Simulation summary

compound & symmetry & method & result \\
\hline
Rb$_3$NaMn$_2$O$_8$ & P$\bar{3}$m1 & r2SCAN+U & E$_{VBM}$ − E$_{VBM}$(opposite spin) 1.49 eV; spin splitting between the conduction band edges 0.92 eV \\
Mn3InC & Pm-3m & r2SCAN & unscreened free-electron (Drude) plasma energy 2.32 eV; first (lowest) plasmon energy 14.70 eV; opaque-surface solar absorptance α$_{sol}$ 50 %; visible light transmittance of a 10 nm film 26 %; average interband ε₂ between 800 and 2500 nm 24 \\